Computed values

formula & symmetry & theory & result \\
\hline
V5GaSi2 & I4/mcm, tetragonal & r²SCAN & bulk resistivity times mean free path along the axis where the product is largest 25.8 ×10⁻¹⁶ Ω m² \\
BaPuO2 & R-3m, rhombohedral & r2SCAN+U & bulk resistivity times mean free path along the axis where the product is largest 39.1 ×10⁻¹⁶ Ω m² \\
SrF & Fddd, orthorhombic & r²SCAN & bulk resistivity times mean free path along the axis where the product is largest 83.5 ×10⁻¹⁶ Ω m² \\
Mg2MoNi9 & R3m, rhombohedral & r²SCAN & bulk resistivity times mean free path along the axis where the product is largest 27.7 ×10⁻¹⁶ Ω m²; spin polarisation of the current -12 % \\
Mg2AuGe & P4/mmm, tetragonal & r²SCAN & bulk resistivity times mean free path along the axis where the product is largest 10.3 ×10⁻¹⁶ Ω m² \\
MgAg9Ga2 & P4/mmm, tetragonal & r²SCAN & bulk resistivity times mean free path along the axis where the product is largest 13.4 ×10⁻¹⁶ Ω m² \\
SrRhPd2Ga4 & R-3m & r²SCAN & bulk resistivity times mean free path along the axis where the product is largest 38.0 ×10⁻¹⁶ Ω m² \\
ZnGa6Sn2 & C2/m, monoclinic & r²SCAN & bulk resistivity times mean free path along the axis where the product is largest 14.7 ×10⁻¹⁶ Ω m² \\